Simulation summary

## gas-phase dissociative ionization e⁻ + GaMe(vinyl) → Ga(vinyl)⁺ + CH3 + 2 e⁻
B2GP-PLYP-D3(BJ)//ωB97X-D3(BJ) results
remark: not checked against measurements
thermodynamic threshold energy at 0 K: 9.21 eV

## the gas-phase dissociative electron attachment e⁻ + MoCl4(PMe3) → MoCl3(PMe3)⁻ + Cl
PBE0-D3(BJ)//ωB97X-D3(BJ) results
remark: not checked against measurements
thermodynamic threshold energy at 0 K: 1.28 eV